First-principles data

m-phase ZrO$_{2}$ with P21/c symmetry, epitaxial constraint: polar phase (011), biaxial strain -1%, orientation chosen by lowest energy for this phase; r2SCAN+rVV10; effective CN of Zr 6.4; mean bond length around Zr 2.146 angstrom; effective CN of O 3.3; mean bond length around O 2.148 angstrom